Computed values

WC gives cubic LiZnP [No. 216] (+1.5% uniaxial strain parallel to [110]) a calculated E_g of 1.1 eV. In the lab, unstrained LiZnP (F-43m) shows a band gap of 2.04 eV (direct).